CdSnO2 in P4/nmm
functional: optB88-vdW
V/N: 17.5 Å³/atom

SiSSe in P3m1, trigonal
functional: PET-OMat-S+D3(BJ) (machine-learned potential)
V/N: 19.8 Å³/atom

ordered Ta0.5Nb0.5C in Pmm2, orthorhombic, with the lattice vectors of TaNbN2
functional: DFT (PBEsol)
lowest zone-center optical phonon frequency (negative if imaginary): 131.5 cm-1

Co2GeSi in Pmn21
functional: PET-OMat-S (machine-learned potential)
V/N: 12.5 Å³/atom

SrTiO3 (strontium titanium trioxide) in R3m, rhombohedral, with the lattice vectors of BaTiO3
functional: DFT (PBE)
mean nearest-neighbour distance: 2.029 Å
mean bond length between the Sr site and its 12 nearest neighbours: 2.892 Å

ordered Zr0.25Ti0.75O2 in C2/m, monoclinic, under an applied pressure of 6 GPa
functional: DFT (LDA)
calculated smallest direct gap: 1.992 eV

indium vanadium selenide (InVSe4) in Pmn21, orthorhombic, +1.6% equibiaxial strain in (001)
functional: DFT (LDA)
remark: doubtful: the average over energy may be far from the value at the Fermi level itself, and can even change the other way
average DOS within approximately ±0.4 eV of the Fermi level: 0.598 states/eV per atom

Ru-Fe compound RuFe in R-3m, rhombohedral
functional: LAK
remark: not the ground state
total magnetic moment per atom: 1.84 μ_B/atom